DFT results

crystal  system  theory  remark  result
pristine (0001) facet of α-phase Al$_2$O$_3$  surface Al atom (bonded to 3 O, and to P of the adsorbate; 0.3 Å above the adsorbate-free surface's top heavy atom) beside intact adsorbed PH3, coverage 0.73 per nm²  r2SCAN on r2SCAN+rVV10 geometries  -  Bader charge of Al (ground state) 2.44 e; Bader charge of Al (with the core hole, counting its charge) 2.82 e
the reaction OH* → H* + O* on Ru(10-15) precovered with 8.9 O per nm²  1.35 nm² cell  harmonic transition-state theory on r2SCAN+rVV10//rev-vdW-DF2  the same calculation in rev-vdW-DF2 missed its lab check on clean surfaces' barriers; the layer rearranges into a higher form than its reference, and a lower one may exist; the barrier may be too high, as the path starts above the reactants' lowest state; the search may have missed a lower arrangement of the layer  log10 of the forward rate constant in s⁻¹ (200 °C) -1.0; log10 of the forward rate constant in s⁻¹ (300 °C) 1.4; log10 of the forward rate constant in s⁻¹ (400 °C) 3.1; log10 of the backward rate constant in s⁻¹ (300 °C, per site at unit coverages) 6.9
InGaZnO$_4$ in the amorphous state  O atom (bonded to 2 In and 1 Ga; 2.86 Å from the defect) at an O vacancy holding two H (charge +2; as one H on metal and a hydroxyl; the missing O was bonded to 3 In and 1 Zn; nearest metals Zn at 1.7 Å, In at 2.2 Å, In at 2.3 Å, In at 2.5 Å and Zn at 3.0 Å)  LAK on r2SCAN geometries  such values missed their lab check; a learned potential made the glass  quadrupole coupling C_Q of ¹⁷O 5.35 MHz
dissociative ionization of gaseous GaH(NH$_3$) by electron impact to give GaH + NH$_3$⁺ + 2 e⁻  -  CCSD(T)//ωB97X-D3(BJ)  not checked against measurements  thermochemical threshold energy at 0 K 10.50 eV